Crystal, Space group, Case, Functional, Remark, Result, observed
Co4Al2SiGe3, Cm, -, r2SCAN, -, theoretical density 6.910 g cm⁻³; ⟨dNN⟩ 2.338 Å; cell parameter a 11.64 Å; lattice parameter b 3.978 Å; c-axis length 6.899 Å; β angle of the conventional unit cell 126.3 deg, -
Li2SrAsH, Cmcm, -, r2SCAN+SOC, doubtful: it includes the strain energy of another functional's geometry, formation energy -0.89 eV atom⁻¹, -
NaLiTe, P4/nmm, "(100) surface, 13.4 Å film", rMS-RPBEl, -, calculated minimum direct band gap 2.576 eV, -
Zr3TiN4, P-1, "neutral Ti vacancy (VTi), 32-atom cell", r2SCAN, -, density of states N(E) averaged over approximately EF ± 0.4 eV 0.306 states/eV per atom, -
La2Pd4AgSi3, P-4m2, "Pd-site Au (AuPd) (site 2 of 3), 1 in 16", MS0, -, density of states N(E) averaged over approximately EF ± 0.4 eV 0.527 states/eV per atom, -
Mg3Y3AuCu2, P-62m, "(10-10) surface, 12.8 Å film", PBEsol, -, specific surface energy 1.27 J m⁻², -
cubic Laves phase NbCr2, -, "Nb-site Sn (SnNb), 1 in 8", rev-vdW-DF2, -, density of states N(E) averaged over approximately EF ± 0.4 eV 0.995 states/eV per atom, -
CdSiP2, I-42d, -, PBEsol, -, cell parameter a 5.648 Å; c-axis length 10.49 Å, "a = 5.678, c = 10.423 Å (tetragonal)"
Sc2CuAl, P4/mmm, "neutral Cu vacancy (VCu), 32-atom cell", HSE12s, -, density of states N(E) averaged over approximately EF ± 0.4 eV 0.546 states/eV per atom, -
WMo3Ge5Si3, P4mm, "neutral Si on the Mo site (SiMo) (next to 9 Ge and 1 Si), 48-atom cell", r2SCAN, -, density of states N(E) averaged over approximately EF ± 0.4 eV 0.223 states/eV per atom, -
YRhAu2, I-4m2, "(100) surface, 10.4 Å film", r2SCAN, -, ⟨dNN⟩ 2.827 Å; extent of the slab's atomic coordinates along the surface normal 8.590 Å; shortest interatomic contact 2.746 Å, -
ScRhAu2, P4/mmm, "Sc-site Lu (LuSc), 1 in 8", HSE06, -, substitution energy -0.01 eV, -